Calculated properties

According to SevenNet-0+D3(BJ) (machine-learned potential), GeSi<sub>2</sub>O<sub>6</sub> (C2) (+1% biaxial strain in the (100) plane) has a strain energy of 0.701 meV atom⁻¹ and a mean in-plane normal stress in the tension-positive convention of 0.857 GPa. At the GGA-PBE level, zincblende indium(III) arsenide (-2% biaxial strain in the (001) plane) shows a strain energy of 5.740 meV atom⁻¹ and a mean in-plane normal stress in the tension-positive convention of -1.488 GPa. At the PET-MAD-S 1.6 (machine-learned potential) level, K<sub>5</sub>RbS<sub>6</sub> (Amm2) (-1.5% biaxial strain in the (100) plane) shows a strain energy of 1.785 meV atom⁻¹ and a mean in-plane normal stress in the tension-positive convention of -0.608 GPa. At the rigid-ion Morse (force field) level, barium titanium oxide (C222<sub>1</sub>) (+1% uniaxial strain along [001]) (remark: doubtful) shows a strain energy of 1.155 meV atom⁻¹ and a longitudinal stress in uniaxial tension (+) or compression (−) of 2.774 GPa. According to SevenNet-l3i5 (machine-learned potential), La<sub>3</sub>AgSiS<sub>7</sub> (P6<sub>3</sub>) (-0.5% biaxial strain in the (0001) plane) has a strain energy of 0.341 meV atom⁻¹ and a mean in-plane normal stress in the tension-positive convention of -0.475 GPa. At the PET-OMat-S (machine-learned potential) level, defect chalcopyrite ZnGa2Se4 (I-4) (+2.25% shear strain between [110] and [001]) shows a strain energy of 1.273 meV atom⁻¹ and a shear stress of 0.734 GPa. According to GGA-PBEsol, KH<sub>2</sub>PO<sub>3</sub>Te (Cm) (+2.4% uniaxial strain along [010]) has a strain energy of 1.197 meV atom⁻¹ and a longitudinal stress in uniaxial tension (+) or compression (−) of 1.054 GPa. According to GGA-PBEsol, Ga<sub>3</sub>AlO<sub>6</sub> (R3) (+1.5% uniaxial strain along [0001], other dimensions held) has a strain energy of 2.172 meV atom⁻¹ and a longitudinal stress in uniaxial tension (+) or compression (−) of 5.378 GPa. At the SevenNet-0 (machine-learned potential) level, LuRu3C (Pm-3m) (-1.2% biaxial strain in the (110) plane) shows a strain energy of 3.219 meV atom⁻¹ and a mean in-plane normal stress in the tension-positive convention of -3.063 GPa. At the Buckingham (force field) level, titania-II (Pbcn) (-0.5% biaxial strain in the (001) plane) shows a strain energy of 0.641 meV atom⁻¹ and a mean in-plane normal stress in the tension-positive convention of -2.068 GPa. At the MACE-MPA-0 (machine-learned potential) level, BaSr<sub>2</sub>Ru<sub>3</sub>O<sub>9</sub> (P4/mmm) (-0.5% biaxial strain in the (100) plane) shows a strain energy of 0.433 meV atom⁻¹ and a mean in-plane normal stress in the tension-positive convention of -1.095 GPa. According to rev-vdW-DF2, WMoSe<sub>3</sub>Te (P3m1) (-4.5% uniaxial strain along [1-100]) has a strain energy of 24.41 meV atom⁻¹ and a longitudinal stress in uniaxial tension (+) or compression (−) of -8.146 GPa. According to optB88-vdW, lithium tungsten oxide (Fd-3m) (-1.2% biaxial strain in the (001) plane) has a strain energy of 1.062 meV atom⁻¹ and a mean in-plane normal stress in the tension-positive convention of -1.421 GPa. According to PET-OMat-S (machine-learned potential), AlSb (Cmcm) (-1.5% uniaxial strain along [010]) has a strain energy of 0.859 meV atom⁻¹ and a longitudinal stress in uniaxial tension (+) or compression (−) of -0.801 GPa. According to r²SCAN, SnGeSb<sub>4</sub>Se<sub>8</sub> (Cm) (+3% biaxial strain in the (010) plane) has a strain energy of 6.681 meV atom⁻¹ and a mean in-plane normal stress in the tension-positive convention of 1.150 GPa. According to PET-OMAD-S (machine-learned potential), a sheet of As4Se3S3 (+2% uniaxial strain along a shortest lattice vector, other dimensions held) (remark: doubtful: it relaxed to a cell whose proportions differ from the given one's by over 8%) has a strain energy of 0.703 meV atom⁻¹ and an in-plane uniaxial stress (+ tensile, − compressive) of 0.226 N/m. According to PET-MAD-S 1.6 (machine-learned potential), GaAlN<sub>2</sub> (P3m1) (+1.5% biaxial strain in the (10-10) plane) has a strain energy of 6.057 meV atom⁻¹ and a mean in-plane normal stress in the tension-positive convention of 5.795 GPa. At the SevenNet-l3i5 (machine-learned potential) level, Pd<sub>2</sub>NiPtGe<sub>4</sub> (Pm) (-3% biaxial strain in the (100) plane) shows a strain energy of 8.977 meV atom⁻¹ and a mean in-plane normal stress in the tension-positive convention of -2.844 GPa. According to PET-MAD-S 1.6 (machine-learned potential), Ni<sub>2</sub>CuSn (Fm-3m) (-1.2% uniaxial strain along [111]) has a strain energy of 1.417 meV atom⁻¹ and a longitudinal stress in uniaxial tension (+) or compression (−) of -2.991 GPa. At the GGA-PBEsol level, AlCu2InO4 (P-3m1) (-0.8% biaxial strain in the (0001) plane) shows a strain energy of 1.440 meV atom⁻¹ and a mean in-plane normal stress in the tension-positive convention of -1.917 GPa. At the PET-OMat-S (machine-learned potential) level, a free-standing 2D crystal of Mo<sub>2</sub>S<sub>3</sub>Se (-0.75% uniaxial strain along a shortest lattice vector) shows a strain energy of 0.591 meV atom⁻¹ and an in-plane uniaxial stress (+ tensile, − compressive) of -0.855 N/m. At the SevenNet-0 (machine-learned potential) level, germanium diselenide (Fdd2) (+1.5% biaxial strain in the (001) plane) (remark: doubtful: it relaxed to a cell whose proportions differ from the given one's by over 8%) shows a strain energy of 0.729 meV atom⁻¹ and a mean in-plane normal stress in the tension-positive convention of 0.213 GPa. According to PET-MAD-S 1.6 (machine-learned potential), cadmium silicon arsenide (R3m) (+2.4% biaxial strain in the (0001) plane) has a strain energy of 10.10 meV atom⁻¹ and a mean in-plane normal stress in the tension-positive convention of 2.623 GPa. At the PET-MAD-S 1.6 (machine-learned potential) level, Nb<sub>4</sub>AsP<sub>3</sub> (C2) (+2.25% biaxial strain in the (010) plane) shows a strain energy of 15.44 meV atom⁻¹ and a mean in-plane normal stress in the tension-positive convention of 6.668 GPa.